First-principles data

Within TASK on r2SCAN geometries, InGaZnO4 (R3m) doped with aluminum to 7.7×10²⁰ atoms/cm³ (6.25% of the zinc sites) (crystal with Ga and Zn in separate layers, periodic array of neutral dopants, at the undoped r2SCAN lattice, no spin-orbit coupling) (remark: not checked against measurements) is found to have a computed band gap of the undoped host of 2.672 eV.
Within r2SCAN+rVV10, the reaction Si-OH + HF → Si-F + H2O of one molecule with one Si-OH bond in amorphous SiO2 with one OH group to six Si (modelled as Si36O75H6) (at one 1.62 Å bond picked for a low transition state, with the attacked Si bonded to 4 O, and the leaving O to 1 H and 1 Si at an angle of 118° to the bond) (remark: the glass is a bond-switching model; the highest of 2 saddles) is found to have a zero-point correction to the transition-state energy (relative to the free gas and the empty glass) of 0.04 eV.
the gas-phase ion-pair formation e⁻ + MgCl(NHMe) → Mg(NHMe)⁺ + Cl⁻ + e⁻ was studied in B2GP-PLYP-D3(BJ)//ωB97X-D3(BJ) (remark: not checked against measurements), where its thermochemical threshold energy at 0 K equals 8.28 eV.
Within ωB97M-V//ωB97X-D3(BJ), the gas-phase dissociation B(NMe2)2⁺ → B(NMe2) + NMe2⁺ (remark: not checked against measurements; a ground state's spin is unsure; the ion is taken intact, though it has a lower isomer) is found to have a dissociation energy at 0 K of 7.16 eV.
Within transition-state theory with Eckart tunneling on ωB97M-V//ωB97X-D3(BJ), the homogeneous gas reaction in which AlH(CH3)2 and Zn(C2H5)2 swap ligands to yield AlH(C2H5)(CH3) and Zn(C2H5)(CH3) (remark: not checked against measurements; part of the path wasn't followed, so the barrier may be higher; overstated, as the saddle lies below the reactants; another path may be far faster) is found to have a log10 of the rate constant in cm³ molecule⁻¹ s⁻¹ (100 °C, high-pressure limit) of -10.5, a log10 of the rate constant in cm³ molecule⁻¹ s⁻¹ (200 °C, high-pressure limit) of -11.5, a log10 of the rate constant in cm³ molecule⁻¹ s⁻¹ (300 °C, high-pressure limit) of -12.1 and a log10 of the rate constant in cm³ molecule⁻¹ s⁻¹ (400 °C, high-pressure limit) of -12.5.
Within r2SCAN-D4//PBE0-D3(BJ), the gas-phase reaction Nb(NEt2)5 → NbH(NEt2)4 + EtN=CHMe (remark: not checked against measurements) is found to have an activation enthalpy at 298 K (one step) of 135.3 kJ/mol.
Within transition-state theory on rev-vdW-DF2//r2SCAN+rVV10, FC6H4NH2 adsorbed on amorphous Si3N4 with 4.3 NH2 and 4.3 NH per nm² (1.16 nm² cell, gas at 10 Pa) (remark: not checked against measurements; one patch of a glass that a learned potential made; the reference surface relaxed to a lower form; the slab has a lower form) is found to have a log10 of the equilibrium fractional coverage by the intact molecule, ignoring reactions (250 °C) of -6.2.
Within HSE06 on r2SCAN geometries, an O atom (bonded to 2 In and 1 Ga; 3.15 Å from the defect) at an O vacancy (charge 0; the missing O was bonded to 2 In and 1 Ga; nearest metals Ga at 1.6 Å, In at 2.0 Å, In at 2.2 Å, Ga at 3.0 Å and In at 3.5 Å) in a-InGaO (In:Ga = 3:1) (remark: such values missed their lab check; a learned potential made the glass; the sign means little, as η is near 1) is found to have a quadrupole coupling C_Q of ¹⁷O of 4.78 MHz.
dissociative electron attachment to gas-phase SnF3Cl yielding F⁻ and SnF2Cl was studied in ωB97M-V//ωB97X-D3(BJ) (remark: not checked against measurements), where its thermochemical threshold energy at 0 K equals 1.22 eV.
Within B2GP-PLYP-D3(BJ)//ωB97X-D3(BJ), the gas-phase dissociative electron attachment e⁻ + WMe4 → WMe3 + CH3⁻ (remark: not checked against measurements) is found to have a thermochemical threshold energy at 0 K of 3.05 eV.
Within r2SCAN ΔSCF on HSE06 geometries, an O atom (bonded to 2 Si at 1.61 to 1.62 Å with an angle of 129°; 4.8 Å from the defect's centre; 6.1 Å into the amorphous SiO2 from the interface) at interstitial H (charge -1; 5.2 Å into the amorphous SiO2 from the interface) in a stack of monoclinic HfO2(001) film on an amorphous SiO2 substrate (remark: atoms' shifts narrowly missed their lab check; one small model of the interface) is found to have a core-level O 1s binding-energy shift (relative to the same atom without the defect) of -0.53 eV.
Within r2SCAN+rVV10, the etch step (*Si)2(*SiCl)Si• + ClF3(g) → (*Si)2(*SiCl)SiF + ClF2(g) (the dangling bond taking F from ClF3) on (100) silicon with a 2×1 dimer reconstruction and every dimer atom singly Cl-terminated (1.18 nm² cell) (remark: not checked against measurements; a structure isn't fully relaxed; other bonds change too) is found to have a reaction energy (from the separated reactants to the separated products) of -3.68 eV and a desorption energy of the gaseous product of 2.42 eV.
Within PBEsol + non-self-consistent spin-orbit coupling on rescaled r2SCAN geometries, a free-standing 0.71 nm thick (10-10) film of Os in P63/mmc (6 atomic layers, both faces Os-terminated and cut 0.79 Å above the next layer, 300 K, current along [1-210]) (remark: not checked against measurements; functionals differ widely on its moments) is found to have a ballistic conductance per width of 13.2 G₀/nm, a ballistic conductance per cross-sectional area of 1.44 ×10¹⁵ S/m², a ratio to the bulk's ballistic conductance per area of 1.28 and a ratio to the bulk's conductivity (at the same constant relaxation time) of 0.755.
PF_ads → F_ads + P_ads on tetragonal-phase MoSi2(112), Si-terminated was studied in harmonic transition-state theory on RPBE//rev-vdW-DF2, where its log10 of the forward rate constant in s⁻¹ (200 °C) equals 8.2, its log10 of the forward rate constant in s⁻¹ (300 °C) equals 9.0 and its log10 of the forward rate constant in s⁻¹ (400 °C) equals 9.6.
Within CCSD(T)//ωB97X-D3(BJ), the gas-phase dissociative ionization e⁻ + RuF(NH2) → RuF + NH2⁺ + 2 e⁻ (remark: not checked against measurements) is found to have a thermochemical threshold energy at 0 K of 14.63 eV.
Within rev-vdW-DF2, *SiHF → *SiF + *H over Mo(110) is found to have a Si-H distance in the transition state (breaking bond) of 2.09 Å, a magnitude of the transition state's imaginary frequency (rigid slab) of 407 cm-1, a net Bader charge on the adsorbate in the transition state of -0.50 e and a zero-point correction to the forward barrier of -0.05 eV.
the gas-phase dissociative ionization e⁻ + GaMe2(OH2) → GaMe(OH2) + CH3⁺ + 2 e⁻ was studied in ωB97M-V//ωB97X-D3(BJ) (remark: not checked against measurements), where its thermochemical threshold energy at 0 K equals 11.19 eV.
Within r2SCAN + Landauer transport, the Σ57 (871)[-111] symmetric tilt grain boundary in fcc Ir (remark: this method missed its lab check) is found to have a specific resistance of 0.366 fΩ m², a mean electron reflection probability of 42.5 % and a Landauer conductance per area of 1.160 ×10¹⁵ S/m².
solid Rh(hfac)3 (molecular crystal, space group P21/c, 4 formula units per primitive cell, hypothetical packing copied from the Cr analogue) was studied in rev-vdW-DF2, where its mean Rh-O bond length equals 1.998 Å, its shortest intermolecular F-C contact equals 2.98 Å, its shortest intermolecular F-F contact equals 2.74 Å, its shortest intermolecular F-H contact equals 2.53 Å and its shortest intermolecular Rh-F contact equals 3.97 Å.
Within harmonic transition-state theory on r2SCAN+rVV10//rev-vdW-DF2, the reaction SiHCH3* → SiCH3* + H* on Ni-terminated δ-Ni2Si(100) (axes b < a < c) (remark: the same calculation in rev-vdW-DF2 missed its lab check on barriers) is found to have a log10 of the forward rate constant in s⁻¹ (200 °C) of 10.3, a log10 of the forward rate constant in s⁻¹ (300 °C) of 10.9, a log10 of the forward rate constant in s⁻¹ (400 °C) of 11.3 and a log10 of the backward rate constant in s⁻¹ (300 °C, per site at unit coverages) of 11.2.
The reaction O-H* + AlEt3 → O-AlEt2* + C2H6 (first ligand exchange) on hydroxylated (0001) surface of α-Al2O3 with a bridging OH density of 15.3 nm⁻² (1.37 nm² cell) was studied in RPBE//r2SCAN+rVV10 (remark: not checked against measurements), where its adsorption energy before reaction (negative if bound) equals 0.02 eV, its reaction energy (from the separated reactants to the separated products) equals -1.35 eV, its reaction energy (from the separated reactants to the separated products, at the best site found) equals -1.68 eV, its reaction energy (from the separated reactants to the adsorbed products, before desorption) equals -1.11 eV and its desorption energy of the gaseous product equals -0.25 eV.
thermal ALD of CuAl2 on Al-terminated θ-CuAl2(001) from Cu(P(CH3)3)Cp, then AlI3, then H2 (doses: 10 Pa for 2 s then 100 Pa for 10 s then 100 Pa for 10 s, with 5 s purges) was studied in a mean-field microkinetic model on optB88-vdW//rev-vdW-DF2 (worse than guessing on published processes) (remark: this model missed its lab check; the precursor already loosens a ligand as it lands; the model has no sink for the precursor's carbon, so any that stays limits growth; saturation is unsure, as dense layers rebuild the surface; no growth of CuAl2, with solid C favoured; that may be false, as this functional puts deposition too far uphill), where its net Al growth per cycle (200 °C) equals 0.00 atoms/nm², its net Cu growth per cycle (200 °C) equals 0.041 atoms/nm², its net Al growth per cycle (300 °C) equals 0.00 atoms/nm² and its net Cu growth per cycle (300 °C) equals 0.050 atoms/nm².
Within optB88-vdW//rev-vdW-DF2, Ir(CH2CHCH2)3* dissociation into Ir(CH2CHCH2)2* and CH2CHCH2* on the Al/Ir-terminated IrAl(110) surface (remark: this method puts whole depositions too far uphill; a bond is so stretched that an adsorbate may be little more than its pieces) is found to have a reaction energy (each species adsorbed separately) of -2.55 eV.
a single Hf_Si defect 2.5 Å beneath the Si-terminated t-WSi2(112) surface was studied in r2SCAN+rVV10 on rescaled rev-vdW-DF2 geometries (remark: the same calculation in rev-vdW-DF2 missed its lab check on pure metals), where its substitution energy (Hf taken from solid Hf, Si returned to solid Si) equals 1.00 eV and its segregation energy (from the like site 4.4 Å deep, negative if this site is favored) equals -0.28 eV.
H interstitial near the nitrided SiO2/4H-SiC interface on the polar faces (1.2 Å into the amorphous SiO2 from interface 2, the C face, (000-1), of 4H-SiC against nitrided SiO2, bonded to 1 N at charge +1, bonded to 1 O at charge -1, Fermi level at the VBM of 4H-SiC, against H2 molecules) was studied in HSE (remark: one site in one model; its depth differs with its charge; not checked against measurements), where its formation energy (charge +1) equals -1.64 eV.
Within rev-vdW-DF2 on r2SCAN+rVV10 geometries, the reaction Si-H + H2O → Si-OH + H2 of one molecule with one Si-H bond in non-crystalline SiCN hydrogenated to 21 at.% H (cell formula Si46N32C26H28) (at one 1.48 Å bond picked as typical, with the attacked Si bonded to 1 H, 1 N and 2 C, and the leaving H to 1 Si) (remark: not checked against measurements; the glass is a bond-switching model; this glass's gap and easiest reactions may be those of defects) is found to have an energy of the molecule beside the bond before it reacts (relative to the free gas and the empty glass) of -0.45 eV.
An O atom (neighbours Zn at 1.94 Å (which has 4 O), Zn at 2.06 Å (4 O), Zn at 2.16 Å (5 O), Zn at 2.19 Å (5 O), In at 2.36 Å (6 O)) in a-InZnO (In:Zn = 1:1) (defect-free, quenched sample 3, 1 eV broadening, energy scale calibrated to ZnO's measured peak) was studied in LAK with a full core hole on r2SCAN geometries (remark: not checked against measurements; a learned potential made the glass), where its peak cross-section of the O K-edge absorption (1st of 4 peaks) equals 1.07 Mb, its peak cross-section of the O K-edge absorption (2nd of 4 peaks) equals 0.70 Mb, its peak cross-section of the O K-edge absorption (3rd of 4 peaks) equals 0.38 Mb and its peak cross-section of the O K-edge absorption (4th of 4 peaks) equals 0.35 Mb.
Dichlorobis(cyclopentadienyl)hafnium adsorbed on clean Ru(0001) surface (1.01 nm² cell) was studied in transition-state theory on rev-vdW-DF2//r2SCAN+rVV10 (remark: this method missed its lab check on desorption), where its Arrhenius activation energy of molecular desorption (250 °C) equals 1.63 eV, its log10 of the rate constant of molecular desorption in s⁻¹ (150 °C) equals -1.2, its log10 of the rate constant of molecular desorption in s⁻¹ (250 °C) equals 2.6, its log10 of the rate constant of molecular desorption in s⁻¹ (350 °C) equals 5.1 and its log10 of the rate constant of molecular desorption in s⁻¹ (450 °C) equals 6.8.
Within transition-state theory on HSE06-D3(BJ)//r2SCAN+rVV10, the reaction O-H* + Ru(tmm)(CO)3 → O-Ru(CO)3(tmm·H)* (Ru(tmm)(CO)3 = tricarbonyl(trimethylenemethane)ruthenium) at a full inhibitor layer of methanesulfonic acid (bound by MeSO3H + OH* → CH3SO3* + H2O; 0.7 per nm²) on methylated amorphous SiO2 with 2.8 × 10¹⁴ Si-CH3/cm² and 1.4 × 10¹⁴ OH/cm² (SiOCH model) (1.45 nm² cell, gas at 10 Pa) (remark: not checked against measurements; one patch of a glass that a learned potential made; the product can fall back, so it assumes a further step that takes 1 s; the slab may have a lower form; with estimated vibrations) is found to have a log10 of the net rate per site in s⁻¹, ignoring competing reactions (150 °C) of -27.1, a log10 of the net rate per site in s⁻¹, ignoring competing reactions (250 °C) of -24.5 and a log10 of the net rate per site in s⁻¹, ignoring competing reactions (350 °C) of -22.8.
Within HSE, a substitutional nickel impurity at the hafnium site (Ni(Hf)) in monoclinic HfO2 (in its lowest form at each charge) (remark: the spin is unsure; not checked against measurements) is found to have a relaxation volume (charge 0) of -1.6 Å³.
An O atom (neighbours Ga at 1.85 Å (which has 4 O), Ga at 1.96 Å (4 O), Zn at 2.00 Å (4 O); 2.29 Å from the defect) at an O vacancy (charge +2; the missing O was bonded to 1 In, 1 Ga and 1 Zn; nearest metals In at 1.9 Å, Zn at 2.0 Å, Ga at 2.5 Å, Ga at 3.1 Å and Ga at 3.3 Å) in amorphous InGaZnO4 (cooled at 270 K/ps) was studied in r2SCAN with a full core hole (remark: such values missed their lab check; a learned potential made the glass), where its shift of the onset of the O K-edge absorption (relative to the same atom without the defect) equals 0.04 eV and its shift of the centroid of the O K-edge absorption (relative to the same atom without the defect) equals -0.05 eV.
Within transition-state theory on CCSD(T)//PBE0-D3(BJ), the gas-phase reaction RhCl(CO)2 + H2 → RhH(CO)2 + HCl (remark: not checked against measurements; the saddle lies below the separated products; a lower saddle may have been missed; oxidative addition wasn't searched) is found to have a log10 of the rate per molecule in s⁻¹ under 100 Pa of the co-reactant (200 °C) of 0.1, a log10 of the rate per molecule in s⁻¹ under 100 Pa of the co-reactant (300 °C) of 1.6 and a log10 of the rate per molecule in s⁻¹ under 100 Pa of the co-reactant (400 °C) of 2.1.